DFT results

| compound | system | theory | remark | Ead (negative values indicate attraction to the surface) [eV] |
|---|---|---|---|---|
| TiF4 on (2×1) Si0.5Ge0.5(100) with the dimer dangling bonds saturated by hydrogen, one H per dimer atom | coverage 0.82 × 10¹⁴ cm⁻², molecular state | HSE06-D3//r2SCAN+rVV10 | not checked against measurements; one random arrangement of the alloy | -0.43 |